crystal; case; functional; remark; ¹⁷O quadrupolar coupling constant C_Q [MHz]; η (EFG)
amorphous InGaZnO4 of low density (5.24 g/cm³); "O atom (bonded to 1 In, 1 Ga and 1 Zn; 2.85 Å from the defect) at an O vacancy holding two H (charge +2; as one H on metal and a hydroxyl; the missing O was bonded to 2 Ga and 1 Zn; nearest metals Ga at 1.7 Å, Ga at 1.9 Å, In at 4.0 Å, Ga at 4.0 Å and Zn at 4.2 Å)"; DFT-r2SCAN; "such values missed their lab check; a learned potential made the glass"; 5.24; 0.55